DFT-PBE predicts that AlB2-type YB2 (P6/mmm) (+0.8% biaxial strain in the (0001) plane) has a density of electronic states g(E) within roughly 0.2 eV on either side of the Fermi level of 0.318 states/eV per atom, an avg. Fermi velocity vF of 6.048 10⁵ m/s, a strain energy per atom of 1.611 meV/atom and a mean in-plane stress (negative in compression) of 3.050 GPa.

DFT-PBEsol predicts that Ba3CaN2O (P4/mmm, no. 123) has a density of electronic states g(E) within roughly 0.2 eV on either side of the Fermi level of 0.638 states/eV per atom.

Experiment gives unstrained NiMnSb (half-Heusler, F-43m) an ordered moment of 3.85 μB (for Mn, spin moment only, XMCD sum rules). DFT-PBE gives half-Heusler NiMnSb (uniaxial strain ε = +1.2% along [001]) a density of electronic states g(E) within roughly 0.2 eV on either side of the Fermi level of 0.256 states/eV per atom, an avg. Fermi velocity vF of 7.825 10⁵ m/s, a spin polarization near the Fermi level of 93.54 %, a maximum spin magnetic moment on a single atom of 3.691 μ_B, a strain energy per atom of 0.799 meV/atom and a uniaxial stress (tension positive) of 1.290 GPa.

DFT-PBE gives TaSiC2 (P3m1, no. 156) a density of electronic states g(E) within roughly 0.2 eV on either side of the Fermi level of 0.487 states/eV per atom and an avg. Fermi velocity vF of 3.309 10⁵ m/s.

PW91 gives TaNbCN (Pm, no. 6) (ε_biax = -1% in the (001) plane) a density of electronic states g(E) within roughly 0.2 eV on either side of the Fermi level of 0.544 states/eV per atom, a strain energy per atom of 5.011 meV/atom and a mean in-plane stress (negative in compression) of -7.270 GPa.

DFT-PBEsol gives Ti2Nb3N5 (P-6m2, no. 187) a density of electronic states g(E) within roughly 0.2 eV on either side of the Fermi level of 0.484 states/eV per atom.

DFT (LDA) predicts that GaVS2Se2 (Pm, no. 6) (shear strain of +1.2% between the [001] and [010] directions) has a density of electronic states g(E) within roughly 0.2 eV on either side of the Fermi level of 0.513 states/eV per atom.

DFT-PBEsol predicts that SrCaCu2O4 (I4/mmm) has a density of electronic states g(E) within roughly 0.2 eV on either side of the Fermi level of 0.190 states/eV per atom.

In experiments on PtMn (ordered) at ambient pressure, the ordered moment is 4.3 μB (for Mn, neutron diffraction). DFT-PBEsol gives B2 PtMn (Pm-3m) (at 10 GPa) a density of electronic states g(E) within roughly 0.2 eV on either side of the Fermi level of 0.659 states/eV per atom, an avg. Fermi velocity vF of 5.339 10⁵ m/s, a spin polarization near the Fermi level of -38.81 % and a maximum spin magnetic moment on a single atom of 3.726 μ_B.

When SrRuO3 (perovskite, Pnma) is measured, the ordered moment is 1.4 μB (for Ru, neutron diffraction). WC predicts that cubic SrRuO3 (Pm-3m, no. 221) has a density of electronic states g(E) within roughly 0.2 eV on either side of the Fermi level of 0.550 states/eV per atom, a spin polarization near the Fermi level of 5.66 % and a maximum spin magnetic moment on a single atom of 0.949 μ_B.

DFT-PBEsol gives HfNbTi2Si4 (Pmmm, no. 47) (ε_biax = -0.75% in the (100) plane) a density of electronic states g(E) within roughly 0.2 eV on either side of the Fermi level of 0.558 states/eV per atom, a strain energy per atom of 1.269 meV/atom and a mean in-plane stress (negative in compression) of -1.528 GPa.

DFT-PBEsol gives Ti3MoSi3Ge (Pm, no. 6) (remark: doubtful: it relaxed to a cell whose proportions differ from the given one's by over 8%) a density of electronic states g(E) within roughly 0.2 eV on either side of the Fermi level of 0.583 states/eV per atom.

DFT-PBE predicts that BaNi2GeSn (I4mm, no. 107) has a density of electronic states g(E) within roughly 0.2 eV on either side of the Fermi level of 0.673 states/eV per atom.

rSCAN predicts that WC-type MoN has a density of electronic states g(E) within roughly 0.2 eV on either side of the Fermi level of 0.531 states/eV per atom and an avg. Fermi velocity vF of 6.455 10⁵ m/s.

AM05 predicts that PdSi (P213) has a density of electronic states g(E) within roughly 0.2 eV on either side of the Fermi level of 0.316 states/eV per atom.

DFT (r2SCAN) predicts that AlWMo2 (P2/m, no. 10) (+1.6% biaxial strain in (100), no Poisson relaxation) has a density of electronic states g(E) within roughly 0.2 eV on either side of the Fermi level of 0.638 states/eV per atom, an avg. Fermi velocity vF of 4.327 10⁵ m/s, a strain energy per atom of 13.15 meV/atom and a mean in-plane stress (negative in compression) of 8.491 GPa.

optB88-vdW predicts that HfCoGe2Si2 (R3m, no. 160) has a density of electronic states g(E) within roughly 0.2 eV on either side of the Fermi level of 0.293 states/eV per atom.

DFT-PBEsol gives NbMoCN (C2) (-3% biaxial strain in the (001) plane) a density of electronic states g(E) within roughly 0.2 eV on either side of the Fermi level of 0.171 states/eV per atom, a strain energy per atom of 46.29 meV/atom and a mean in-plane stress (negative in compression) of -24.48 GPa.

DFT-PBE gives S (C2/m, no. 12) a density of electronic states g(E) within roughly 0.2 eV on either side of the Fermi level of 0.286 states/eV per atom and an avg. Fermi velocity vF of 5.475 10⁵ m/s.

LAK gives AgBeSb (P63mc, no. 186) a density of electronic states g(E) within roughly 0.2 eV on either side of the Fermi level of 0.056 states/eV per atom.

DFT-PBE predicts that L10-ordered MnGa (ε_biax = +1% in the (001) plane) has a density of electronic states g(E) within roughly 0.2 eV on either side of the Fermi level of 0.484 states/eV per atom, an avg. Fermi velocity vF of 5.052 10⁵ m/s, a spin polarization near the Fermi level of -29.26 %, a maximum spin magnetic moment on a single atom of 2.533 μ_B, a strain energy per atom of 1.742 meV/atom and a mean in-plane stress (negative in compression) of 2.196 GPa.

DFT-PBEsol predicts that CoRuCuAl (I-4m2) (on the lattice of CoNiCuAl) has a density of electronic states g(E) within roughly 0.2 eV on either side of the Fermi level of 1.002 states/eV per atom, an avg. Fermi velocity vF of 2.173 10⁵ m/s, a spin polarization near the Fermi level of -24.16 % and a maximum spin magnetic moment on a single atom of 0.857 μ_B.

BLYP gives TiAlN2 (P-4m2, no. 115) a density of electronic states g(E) within roughly 0.2 eV on either side of the Fermi level of 0.609 states/eV per atom and an avg. Fermi velocity vF of 2.818 10⁵ m/s.

DFT-PBE gives Pd3Cu (Cmmm, no. 65) a density of electronic states g(E) within roughly 0.2 eV on either side of the Fermi level of 1.094 states/eV per atom.